Computed values

1. HF2⁻-induced splitting of the Al–O bond in a water-solvated aluminum silicate cluster (Al(OH)2(H2O)-OSi(OH)3), 3 additional explicit water molecules, 1 M etchant, pathway in which the metal first binds the incoming group: ωB97M-V/SMD//B3LYP-D4 (remark: this method missed its lab check; includes the metal's uptake of water; the metal may hold too few waters; forms with a further bridge, which can be much lower, were left out) E_elec(RC) rel. to isolated reactants -96.0 kJ/mol, electronic energy of the first saddle point (Al–F bond making with H transfer) relative to the separated-reactant asymptote -77.4 kJ/mol, ΔE_elec(separated reactants → IM1, bond unbroken, new metal-bound group other than H2O) -130.4 kJ/mol, ΔE_el(TS2, Al–F formation) vs. separated reactants -109.0 kJ/mol, electronic energy, with respect to the isolated reactants, of the second intermediate with the bond unbroken and a new group other than H2O bound to the metal centre -169.8 kJ/mol, ΔE‡ of TS3 for 3 H transfers, measured from the separated reactants -102.0 kJ/mol
2. 4H-SiC (P63mc) doped with germanium to 1.3×10²¹ cm⁻³ (2.78% of the carbon sites), neutral dopants periodically arranged on quasi-cubic sites (4 Si neighbors, symmetry 3m), undoped lattice constants from r2SCAN, SOC omitted: HSE06 on r2SCAN geometries (remark: not checked against measurements; another form is close in energy, and other methods may prefer it) ratio of free-carrier concentration in the host bands to dopant concentration 0.00, theoretical doped-supercell band gap (filled to empty bands, sampled k-points) 2.414 eV
3. one Kr atom on free-standing monolayer h-BN with a six-atom hole (one ring) whose 6 rim atoms each carry one H, at the transition state for passing through: HSE06-D3(BJ) on r2SCAN+rVV10 geometries theoretical electronic bandgap at the Gamma point (periodic sheet, 72 atoms) 5.61 eV
4. reaction 1/2 [RhCl(CO)2]2(g) + 1/2 [AlCl3]2(g) + 2 H2(g) → RhAl(s) + 2 CO(g) + 4 HCl(g): optB88-vdW//rev-vdW-DF2 (remark: this method missed its lab check, putting depositions too far uphill) reaction energy (electronic) 3.41 eV, Δ_rG at 200 °C, p_i = 1 bar for every gas 1.24 eV, Δ_rG at 300 °C, p_i = 1 bar for every gas 0.82 eV, Δ_rG at 400 °C, p_i = 1 bar for every gas 0.40 eV
5. a-InGaZnO (In:Ga:Zn = 2:1:2), O atom (neighbours Ga at 1.82 Å (which has 4 O), Zn at 2.01 Å (4 O), In at 2.08 Å (4 O); 2.77 Å from the defect) at an O vacancy (charge +2; the missing O was bonded to 1 Ga and 3 Zn; nearest metals Ga at 2.1 Å, Zn at 2.2 Å, Zn at 2.3 Å, Zn at 2.7 Å and Zn at 3.2 Å), convolved with a 1 eV broadening function, energies calibrated on the observed peak of ZnO: r2SCAN with a full core hole (remark: such values missed their lab check; a learned potential made the glass; includes a lasting rearrangement of the glass) E_onset (O K-edge, σ = 0.25 Mb) 531.47 eV, intensity-weighted mean energy of the O K-edge absorption (528–548 eV) 538.53 eV, oxygen K-edge absorption peak energy (1st of 3 peaks) 533.3 eV, O K-edge absorption peak energy (2nd of 3 peaks) 536.6 eV, oxygen K-edge NEXAFS peak position (3rd peak out of 3) 543.6 eV
6. NiAl in Pm-3m, cleavage on the (111) plane, cut between atomic planes 0.83 Å apart, with Ni outermost on one side and Al on the other: r2SCAN+rVV10 on r2SCAN geometries (remark: not checked against measurements) relaxed cleavage energy (sum over both faces, 1×1 cell) 5.00 J m⁻², ideal work of separation W_sep to create two unrelaxed surfaces 5.34 J m⁻², maximum traction under rigid separation (estimated at the r2SCAN peak-traction opening) 30.6 GPa
7. the gas-phase reaction Si(CH3)3(N(CH3)2) + SiH(OSiH3)3 → SiH(CH3)3 + Si(OSiH3)3(N(CH3)2), second reactant: a molecular model of a hydride; surface modeled: silica: ωB97X-D3(BJ) bond length r(Si–N) (reactant 1, reacting bond) 1.74 Å, MBO(Si–N) for the reacting bond in the first reactant 1.07, Si partial charge in the first reactant (Hirshfeld scheme) 0.41 e, length of the reacting Si–H bond in the second reactant 1.47 Å, Mayer bond order (MBO) of the reactive Si–H bond in the second reactant 0.97, Hirshfeld atomic charge of Si at the reaction center in reactant 2 0.56 e
8. breakdown of Si3H8 already adsorbed on Co/Si-terminated CoSi(100) into SiH3SiH2* and SiH3*: RPBE//rev-vdW-DF2 (remark: not checked against measurements; an adsorbate has partly split) ΔE of reaction with adsorbates at infinite separation -0.26 eV